First-principles data

reactant complex of the gas-phase ligand exchange Pt(MeCp)(CH3)3 + AlCl3 → Pt(MeCp)(CH3)2Cl + Al(CH3)Cl2, singlet spin state by ωB97X-D3(BJ) -> r_Pt–C (bond cleaved in the reaction) 2.05 Å, platinum-carbon bond order from Mayer analysis for the bond that the reaction breaks 0.86, r_Al–Cl (bond cleaved in the reaction) 2.10 Å, aluminum-chlorine bond order from Mayer analysis for the bond that the reaction breaks 1.15, platinum–chlorine distance for the bond that the reaction forms 4.03 Å, Mayer bond order (MBO) of the Pt–Cl bond created during the reaction 0.02
transition state of the gas-phase protolysis Pt(MeCp)(CH3)3 + N2H4 → Pt(NH2NH)(CH3)3 + MeCpH, singlet path; MeCpH: 1-methylcyclopentadiene by ωB97X-D3(BJ) -> length of the breaking Pt–C bond 2.42 Å, MBO of the breaking Pt–C bond 0.59, length of the breaking H–N bond 1.67 Å, MBO of the breaking H–N bond 0.16, forming Pt–N bond length 2.08 Å, forming-bond Pt-N Mayer BO 0.67
gas-phase protolysis Pt(MeCp)(CH3)3 + HCl → Pt(CH3)3Cl + MeCpH, MeCpH: 1-methylcyclopentadiene by ωB97X-D3(BJ) -> reacting Pt-C bond length in reactant 1 2.31 Å, BO_Mayer(Pt–C) of the reacting bond in reactant 1 1.36, Hirshfeld charge of Pt in the first reactant 0.49 e, bond distance d(H–Cl) (reactant 2, reacting bond) 1.28 Å, H-Cl Mayer BO (reacting bond, reactant 2) 0.99
transition state of the gas-phase silylation Pt(CH3)2(cod) + Si2H6 → Pt(SiH3)(CH3)(cod) + SiH3CH3, singlet path, step 2 of 2; cod: 1,5-cyclooctadiene by ωB97X-D3(BJ) -> r_Pt–C (bond cleaved in the reaction) 2.33 Å, platinum-carbon bond order from Mayer analysis for the bond that the reaction breaks 0.38, Si–Si distance (breaking bond) 3.68 Å, breaking Si–Si bond order from Mayer analysis 0.02, platinum–silicon distance for the bond that the reaction forms 2.33 Å, Mayer bond order (MBO) of the Pt–Si bond created during the reaction 0.96
gas-phase protolysis Pt(MeCp)(CH3)3 + CH3OH → Pt(CH3O)(CH3)3 + MeCpH, MeCpH: 1-methylcyclopentadiene by ωB97X-D3(BJ) -> reacting Pt-C bond length in reactant 1 2.31 Å, BO_Mayer(Pt–C) of the reacting bond in reactant 1 1.36, Hirshfeld charge of Pt in the first reactant 0.49 e, bond distance d(H–O) (reactant 2, reacting bond) 0.96 Å, H-O Mayer BO (reacting bond, reactant 2) 0.98
the transition state of the gas-phase silylation Pt(CH2CHCH2)2 + SiH4 → Pt(CH2CHCH2)(SiH3) + CH3CHCH2, singlet path by ωB97X-D3(BJ) -> length of the breaking Pt–C bond 2.19 Å, MBO of the breaking Pt–C bond 0.65, length of the breaking H–Si bond 2.30 Å, MBO of the breaking H–Si bond 0.17, forming Pt–Si bond length 2.35 Å, forming-bond Pt-Si Mayer BO 0.86
gaseous Pt(CO)3(NMe3) by PBE0-D3(BJ) -> Pt-C bond distance, center to ligand 1.912 Å, Pt-N bond distance, center to ligand 2.542 Å, IAO charge on the central Pt 0.66 e, Q_Bader of the central Pt 0.33 e